First-principles data

Formula  Space group  experimental value  Theory  Result
CoRh2H8  P4/mmm, #123  -  DFT (r2SCAN)  crystal density 6.56 g/cm3; E_coh per atom 3.09 eV per atom; density of states at the Fermi energy 0.172 per eV per atom
GaTeCl  Pnnm, #58  GaTeCl (phase not stated): density 4.17 g/cm³  DFT (r2SCAN)  crystal density 4.27 g/cm3; formation energy with respect to competing phases -52 meV per atom; E_coh per atom 3.00 eV per atom